Simulation summary

| compound | symmetry | functional | result |
|---|---|---|---|
| tetragonal Au<sub>5</sub>ZnSb | P4/mmm | r²SCAN | n(Sb 5p) per atom summed over filled states 3.5; E<sub>F</sub>-referenced center of mass of the occupied Sb 5p partial DOS -3.67 eV |
| triclinic C<sub>20</sub>H<sub>19</sub>F | P-1 | r2SCAN+rVV10 | n(C 2p) per atom summed over filled states 2.9; centre of gravity of the occupied C 2p states with respect to the top of the valence band -4.60 eV; n(H 1s) per atom summed over filled states 0.7; centre of gravity of the occupied H 1s states with respect to the top of the valence band -5.24 eV; n(F 2p) per atom summed over filled states 5.3; centre of gravity of the occupied F 2p states with respect to the top of the valence band -6.07 eV |
| tetragonal Ni<sub>5</sub>GeB<sub>2</sub> | I4/mcm | r²SCAN | n(B 2p) per atom summed over filled states 2.7; E<sub>F</sub>-referenced center of mass of the occupied B 2p partial DOS -5.32 eV |
| Sn(HF2)F3 | C2/c | r2SCAN+rVV10 | n(F 2p) per atom summed over filled states 5.6; centre of gravity of the occupied F 2p states with respect to the top of the valence band -1.79 eV |
| Ba4Zn3In | I4/mmm | r²SCAN | n(Ba 5p) per atom summed over filled states 6.0; E<sub>F</sub>-referenced center of mass of the occupied Ba 5p partial DOS -14.09 eV; n(Zn 3d) per atom summed over filled states 10; E<sub>F</sub>-referenced center of mass of the occupied Zn 3d partial DOS -7.24 eV; n(In 5s) per atom summed over filled states 1.7; E<sub>F</sub>-referenced center of mass of the occupied In 5s partial DOS -4.98 eV |
| orthorhombic YAgSnTe<sub>3</sub> | Cmcm | r2SCAN+rVV10 | n(Te 5s) per atom summed over filled states 1.8; centre of gravity of the occupied Te 5s states with respect to the top of the valence band -11.12 eV; n(Te 5p) per atom summed over filled states 4.5; centre of gravity of the occupied Te 5p states with respect to the top of the valence band -2.49 eV |
| monoclinic V<sub>2</sub>NiGe | P2<sub>1</sub>/m | r²SCAN | n(V 3d) per atom summed over filled states 4.0; E<sub>F</sub>-referenced center of mass of the occupied V 3d partial DOS -1.77 eV; n(Ni 3d) per atom summed over filled states 8.8; E<sub>F</sub>-referenced center of mass of the occupied Ni 3d partial DOS -2.35 eV; n(Ge 4s) per atom summed over filled states 1.4; E<sub>F</sub>-referenced center of mass of the occupied Ge 4s partial DOS -9.78 eV |
| tetragonal Ca<sub>2</sub>IrAuC | P4/mmm | r²SCAN | n(Ir 5d) per atom summed over filled states 7.9; E<sub>F</sub>-referenced center of mass of the occupied Ir 5d partial DOS -2.64 eV; n(Au 5d) per atom summed over filled states 9.9; E<sub>F</sub>-referenced center of mass of the occupied Au 5d partial DOS -4.21 eV; n(C 2p) per atom summed over filled states 3.6; E<sub>F</sub>-referenced center of mass of the occupied C 2p partial DOS -3.46 eV |
| Ca2CrN2 | C2/m | r²SCAN | n(Cr 3d) per atom summed over filled states 4.8; E<sub>F</sub>-referenced center of mass of the occupied Cr 3d partial DOS -2.49 eV; n(N 2p) per atom summed over filled states 4.4; E<sub>F</sub>-referenced center of mass of the occupied N 2p partial DOS -4.03 eV |
| trigonal Sr<sub>2</sub>YbI<sub>6</sub> | P-31m | r2SCAN+rVV10 | n(Yb 5d) per atom summed over filled states 1.4; n(Yb 4f) per atom summed over filled states 14; centre of gravity of the occupied Yb 4f states with respect to the top of the valence band -0.03 eV; n(I 5p) per atom summed over filled states 5.6; centre of gravity of the occupied I 5p states with respect to the top of the valence band -4.18 eV |
| tetragonal Ni<sub>2</sub>TiIn | P4/mmm | r²SCAN | n(Ni 3d) per atom summed over filled states 8.9; E<sub>F</sub>-referenced center of mass of the occupied Ni 3d partial DOS -2.12 eV; n(Ti 3d) per atom summed over filled states 2.9; E<sub>F</sub>-referenced center of mass of the occupied Ti 3d partial DOS -2.42 eV; n(In 5s) per atom summed over filled states 1.1; E<sub>F</sub>-referenced center of mass of the occupied In 5s partial DOS -6.44 eV |
| tetragonal La<sub>3</sub>ScMg<sub>2</sub> | P4/mmm | r²SCAN | n(La 5d) per atom summed over filled states 2.7; E<sub>F</sub>-referenced center of mass of the occupied La 5d partial DOS -1.10 eV; n(La 4f) per atom summed over filled states 0.1; E<sub>F</sub>-referenced center of mass of the occupied La 4f partial DOS -0.62 eV; n(Sc 3d) per atom summed over filled states 1.5; E<sub>F</sub>-referenced center of mass of the occupied Sc 3d partial DOS -0.84 eV |
| Ba2SrUO6 | P21/c | r²SCAN | n(Ba 5p) per atom summed over filled states 5.9; centre of gravity of the occupied Ba 5p states with respect to the top of the valence band -10.69 eV; n(U 6d) per atom summed over filled states 1.8; centre of gravity of the occupied U 6d states with respect to the top of the valence band -2.64 eV; n(U 5f) per atom summed over filled states 2.5; centre of gravity of the occupied U 5f states with respect to the top of the valence band -1.50 eV |
| tetragonal ScIr<sub>2</sub>Ga<sub>7</sub> | I4/mmm | r²SCAN | n(Ga 4p) per atom summed over filled states 2.0; E<sub>F</sub>-referenced center of mass of the occupied Ga 4p partial DOS -3.86 eV |
| tetragonal Pd<sub>5</sub>Au<sub>2</sub>Ga | I4/mmm | r²SCAN | n(Pd 4d) per atom summed over filled states 9.3; E<sub>F</sub>-referenced center of mass of the occupied Pd 4d partial DOS -2.47 eV; n(Au 5d) per atom summed over filled states 9.7; E<sub>F</sub>-referenced center of mass of the occupied Au 5d partial DOS -4.02 eV; n(Ga 4s) per atom summed over filled states 1.2; E<sub>F</sub>-referenced center of mass of the occupied Ga 4s partial DOS -6.72 eV |
| monoclinic K<sub>2</sub>ThO<sub>3</sub> | C2/m | r²SCAN | n(K 3p) per atom summed over filled states 6.0; centre of gravity of the occupied K 3p states with respect to the top of the valence band -12.25 eV; n(Th 6d) per atom summed over filled states 1.5; centre of gravity of the occupied Th 6d states with respect to the top of the valence band -1.77 eV; n(Th 5f) per atom summed over filled states 0.7; centre of gravity of the occupied Th 5f states with respect to the top of the valence band -0.75 eV |
| orthorhombic Y<sub>4</sub>GaS<sub>2</sub> | Cmcm | r²SCAN | n(S 3p) per atom summed over filled states 4.6; E<sub>F</sub>-referenced center of mass of the occupied S 3p partial DOS -5.23 eV |
| C12H10ClIN2 | P-1 | r2SCAN+rVV10 | n(C 2p) per atom summed over filled states 2.7; centre of gravity of the occupied C 2p states with respect to the top of the valence band -5.56 eV; n(H 1s) per atom summed over filled states 0.7; centre of gravity of the occupied H 1s states with respect to the top of the valence band -6.54 eV; n(N 2p) per atom summed over filled states 2.7; centre of gravity of the occupied N 2p states with respect to the top of the valence band -5.40 eV |
| monoclinic Rb<sub>3</sub>U<sub>2</sub>PuTe<sub>6</sub> | C2/m | r2SCAN+rVV10 | n(Rb 4p) per atom summed over filled states 6.0; centre of gravity of the occupied Rb 4p states with respect to the top of the valence band -12.03 eV; n(U 6d) per atom summed over filled states 2.0; n(U 5f) per atom summed over filled states 3.1; centre of gravity of the occupied U 5f states with respect to the top of the valence band -0.29 eV; n(Pu 6d) per atom summed over filled states 2.0 |
| rhombohedral Zr<sub>3</sub>Ni<sub>8</sub>In | R3m | r²SCAN | n(In 5p) per atom summed over filled states 2.6; E<sub>F</sub>-referenced center of mass of the occupied In 5p partial DOS -3.76 eV |
| tetragonal La<sub>2</sub>MnPd<sub>3</sub>Sb<sub>4</sub> | P-4m2 | r²SCAN | n(Pd 4d) per atom summed over filled states 9.4; E<sub>F</sub>-referenced center of mass of the occupied Pd 4d partial DOS -3.52 eV; n(Sb 5s) per atom summed over filled states 1.6; E<sub>F</sub>-referenced center of mass of the occupied Sb 5s partial DOS -9.97 eV; n(Sb 5p) per atom summed over filled states 3.6; E<sub>F</sub>-referenced center of mass of the occupied Sb 5p partial DOS -3.62 eV |
| rhombohedral Ba<sub>4</sub>GdMn<sub>3</sub>O<sub>12</sub> | R-3m | r2SCAN+U | n(Mn 3d) per atom summed over filled states 4.8; E<sub>F</sub>-referenced center of mass of the occupied Mn 3d partial DOS -3.51 eV; n(O 2p) per atom summed over filled states 5.0; E<sub>F</sub>-referenced center of mass of the occupied O 2p partial DOS -1.97 eV |
| monoclinic C<sub>4</sub>H<sub>4</sub>N<sub>4</sub>Cl<sub>2</sub> | P2<sub>1</sub>/c | r2SCAN+rVV10 | n(Cl 3p) per atom summed over filled states 5.0; centre of gravity of the occupied Cl 3p states with respect to the top of the valence band -4.32 eV |
| C5H7N3O2S | P21/c | r2SCAN+rVV10 | n(C 2p) per atom summed over filled states 2.7; centre of gravity of the occupied C 2p states with respect to the top of the valence band -5.64 eV; n(H 1s) per atom summed over filled states 0.6; centre of gravity of the occupied H 1s states with respect to the top of the valence band -5.86 eV; n(O 2p) per atom summed over filled states 4.4; centre of gravity of the occupied O 2p states with respect to the top of the valence band -3.84 eV |